Q: What does DFT (r2SCAN) give for WMo in Cmmm?
A: The ωp,mid/ωp,max (principal values) is 0.99, the α_sol (flat surface) is 36 %, the T_vis (daylight, 200 nm thick film) is 0.00 %, the plasmonic quality factor −ε1/ε2 at 555 nm is 0.00, the R(555 nm) is 58 % and the reflectance difference between polarizations at 555 nm is 0 points.

Q: What does hybrid DFT (HSE06) give for Al2GaK4Si3O12Br in Cc?
A: The calculated Eg is 5.78 eV.

Task: estimate the DFT (r2SCAN) result for the Fe-Co-Ga compound Fe5Co6Ga in Immm.
Answer: V/N 11.5 A^3/atom

Task: estimate the DFT (r2SCAN) result for TaV2C in Cmcm.
Answer: compression modulus 270 GPa

In experiments on Al3Nb (tI8 (Al3Ti type), I4/mmm), the superconducting temperature is 0.64 K.
Task: estimate the isotropic Eliashberg theory in r²SCAN result for D022 Al3Nb.
Answer: isotropic Migdal–Eliashberg critical temperature 0.0 K

Measurements on In2O3 (R-3c) find a density of 7.311 g/cm³ (hexagonal). Measurements on In2O3 (cubic, Ia-3) find a cohesive energy of 2152 kJ/mol (atomization energy at 0 K).
Q: What does DFT (r2SCAN) give for corundum-type In2O3?
A: The volumetric mass density is 7.23 g cm⁻³, the energy above the convex hull of competing phases is 21 meV/atom and the atomization energy per atom is 4.49 eV/atom.

Q: What does r²SCAN+U give for the lanthanum molybdenum oxide LaMo2O6 in P21?
A: The compression modulus is 131 GPa.

Q: What does DFT (r2SCAN) give for Ba2YMoO6 in Fm-3m?
A: The V/N is 14.8 A^3/atom.

Task: estimate the DFT (r2SCAN) result for YFe4Al in F-43m.
Answer: largest local moment 2.64 Bohr magnetons, saturation magnetization 1.21 T, magnitude of the spin polarization at the Fermi level 49 % and E(lowest non-FM order) − E(FM) 19 meV per magnetic atom

Q: What does Meep, on r²SCAN give for the Ba-Au-Cd compound BaAu2Cd3 in C2/m?
A: The polarization extinction ratio (PER) of the wire grid at 193 nm is 2.1 dB and the TM transmittance of the wire-grid polarizer at 193 nm is 15 %.

Task: estimate the DFT (PBEsol) result for the Ag-Zn compound AgZn5 in P-62m.
Answer: formation energy -0.05 eV/atom

Q: What does r²SCAN+rVV10 give for Al8BC5 in R-3m?
A: The V/N is 11.7 A^3/atom.